First-principles data

DFT-PBEsol predicts that Rb2Sc2F4Br3Cl (I4mm, tetragonal) (-4.5% biaxial strain in the (001) plane) (remark: without LO-TO splitting) has a highest zone-center phonon frequency of 706 cm⁻¹.